formula & symmetry & case & theory & E$_{vac}$ − E$_{F}$ [eV] \\
\hline
HfNb2Sn & P21/m & (100) surface, 12.7 Å film & r2SCAN+SOC & 3.8 \\